Q: What does hybrid DFT (HSE06) give for Ag-for-N substitution in a suspended h-BN monolayer?
A: The favored charge state with the Fermi energy at the gap centre is 0.00 e, the most positive stable charge state is 1 e and the lower limit of the stable charge-state range is -1 e.